Computed values

| Crystal | Symmetry | Functional | Remark | Result |
|---|---|---|---|---|
| Zn3MnO4 | I-42m | hybrid DFT (HSE06) | - | calculated direct band gap 1.78 eV |
| orthorhombic samarium rhenium oxide (Sm₃ReO₇) | #38 | DFT (r2SCAN) | 4f levels left out | calculated direct band gap 0.57 eV |
| tetragonal radium protactinium sulfide (RaPa₂S₅) | #140 | hybrid DFT (HSE06) | - | calculated direct band gap 0.71 eV |
| rhombohedral La₂(C₃H₂O₆)₃·6H₂O | #155 | hybrid DFT (HSE06) | - | calculated direct band gap 5.85 eV; calculated band-gap energy (incl. SOC) 5.85 eV |